pyrochlore Eu$_{2}$Sn$_{2}$O$_{7}$; DFT (r2SCAN); density of states within about 0.4 eV of the Fermi level 0.194 states/eV per atom; spin polarisation near the Fermi level 98.03 %; largest spin moment on one atom 6.053 μB
ordered PtS$_{0.6}$SeTe$_{0.4}$ (P3m1); r2SCAN+D3(BJ); density of states within about 0.4 eV of the Fermi level 0.226 states/eV per atom
ScNbAs (P4/nmm), $\mathrm{Ta_{Nb}}$ defect, substitution level 1/8; r2SCAN+SOC; density of states within about 0.4 eV of the Fermi level 0.593 states/eV per atom
ordered Nb$_{2}$In$_{0.5}$Ga$_{0.5}$B (P$\bar{6}$m2), $\mathrm{Ge_{Ga}}$ defect, substitution level 1/4; r2SCAN+SOC; density of states within about 0.4 eV of the Fermi level 0.330 states/eV per atom
ordered LaNi$_{2}$Ge$_{0.5}$Si$_{1.5}$ (P$\bar{4}$m2), $\mathrm{La_{Ni}}^{0}$ defect (site 2 of 3), periodic cell with 30 atoms; DFT (r2SCAN); density of states within about 0.4 eV of the Fermi level 0.500 states/eV per atom
C40 VSi2 (P6222); AM05; density of states within about 0.4 eV of the Fermi level 0.467 states/eV per atom
anti-CdI2-type Ti2O (P-3m1), N substituting for O, 5.56% N; r2SCAN+rVV10; density of states within about 0.4 eV of the Fermi level 0.359 states/eV per atom
Sc$_{2}$SbTe (R3m); TASK; density of states within about 0.4 eV of the Fermi level 0.530 states/eV per atom
RuNiGaAl (Pmmm), Sn substituting for Al, 12.5% Sn; N12; density of states within about 0.4 eV of the Fermi level 0.367 states/eV per atom
Y$_{4}$Ag (I4/m), $\mathrm{Au_{Ag}}$ defect, substitution level 1/5; HLE17; density of states within about 0.4 eV of the Fermi level 1.413 states/eV per atom
BaSrCaLaTe$_{4}$ (P2/m); DFT (PBEsol); density of states within about 0.4 eV of the Fermi level 0.359 states/eV per atom; shear modulus (Hill average) 22.81 GPa; Young's modulus (Hill average) 57.85 GPa; highest zone-centre vibration of the computed cell 179.8 cm⁻¹; energy of mixing from Ba2CaLaTe4 and Sr2CaLaTe4 in the P2/m structure 4.756 meV/atom; Poisson's ratio (Hill average) 0.268
Pt$_{2}$Au$_{2}$Cu$_{3}$ (P$\bar{1}$), $\mathrm{In_{Au}}$ defect, substitution level 1/8; HSE12s; density of states within about 0.4 eV of the Fermi level 0.261 states/eV per atom
ordered Sn$_{0.25}$Si$_{0.25}$Ge$_{0.5}$ (P3m1), $\mathrm{Si_{Ge}}^{0}$ defect (site 4 of 4), periodic cell with 32 atoms; DFT (r2SCAN); density of states within about 0.4 eV of the Fermi level 0.158 states/eV per atom
TaW3Mo2 (P4/mmm); DFT (r2SCAN); density of states within about 0.4 eV of the Fermi level 0.419 states/eV per atom; shear modulus (Hill average) 135.3 GPa; Young's modulus (Hill average) 350.1 GPa; elastic constant C11 506.1 GPa; elastic constant C12 175.4 GPa; elastic constant C13 170.8 GPa
CaLaZnIn (F-43m), Ga substituting for In, 1 in 8; r2SCAN+SOC; density of states within about 0.4 eV of the Fermi level 0.533 states/eV per atom
Ba$_{3}$RuSb$_{2}$O$_{6}$ (P$\bar{3}$m1); DFT (PBEsol); density of states within about 0.4 eV of the Fermi level 0.399 states/eV per atom
Ca$_{3}$Ni$_{8}$In (R3m); DFT (PBEsol); density of states within about 0.4 eV of the Fermi level 0.869 states/eV per atom
Y2Cu2GeSn (P3m1), neutral Y vacancy (site 1 of 2), 24-atom cell; r2SCAN+SOC; density of states within about 0.4 eV of the Fermi level 0.353 states/eV per atom
SrMg2Au4Al (R-3m), neutral Al interstitial, 32-atom cell; hybrid DFT (HSE06); density of states within about 0.4 eV of the Fermi level 0.292 states/eV per atom
Pd4NiAlP (P4/mmm), Cu substituting for Pd, 1 in 16; DFT (PBEsol); density of states within about 0.4 eV of the Fermi level 0.277 states/eV per atom
MgSc3Pt2 (Pmc21); DFT (r2SCAN); density of states within about 0.4 eV of the Fermi level 0.793 states/eV per atom
Sr3Al2Si2 (C2/m), Ge substituting for Al, 1 in 10; r2SCAN+SOC; density of states within about 0.4 eV of the Fermi level 0.304 states/eV per atom
Sn$_{3}$Ge$_{8}$Si$_{3}$ (Cm); DFT (r2SCAN); density of states within about 0.4 eV of the Fermi level 0.055 states/eV per atom
Sb$_{4}$Se$_{3}$ (R$\bar{3}$m); r2SCAN+D3(BJ); density of states within about 0.4 eV of the Fermi level 0.100 states/eV per atom
RuCo2Cu (R3m); DFT (r2SCAN); density of states within about 0.4 eV of the Fermi level 0.862 states/eV per atom; spin polarisation near the Fermi level -23.79 %; largest spin moment on one atom 2.019 μB
Y3Ir2Ga9 (C2/m), In substituting for Ga (8-fold site), 1 in 18; optPBE-vdW; density of states within about 0.4 eV of the Fermi level 0.301 states/eV per atom
TiAuAl$_{2}$ (P4/mmm), $\mathrm{V_{Au}}^{0}$ defect, periodic cell with 32 atoms; hybrid DFT (HSE06); density of states within about 0.4 eV of the Fermi level 0.429 states/eV per atom
HfZrTiTe6 (P3m1), Y substituting for Hf, 1 in 4; r2SCAN+SOC; density of states within about 0.4 eV of the Fermi level 0.322 states/eV per atom
B20 NiSi (P2$_{1}$3); r2SCAN+rVV10; density of states within about 0.4 eV of the Fermi level 0.324 states/eV per atom
Ti$_{3}$Nb$_{3}$Ge$_{4}$ (Amm2); DFT (r2SCAN); density of states within about 0.4 eV of the Fermi level 0.404 states/eV per atom
Ti$_{3}$AuC (Cmcm), $\mathrm{Si_{C}}$ defect, substitution level 1/6; r2SCAN+SOC; density of states within about 0.4 eV of the Fermi level 0.726 states/eV per atom
SrNiSn$_{3}$ (I4mm); DFT (r2SCAN); density of states within about 0.4 eV of the Fermi level 0.334 states/eV per atom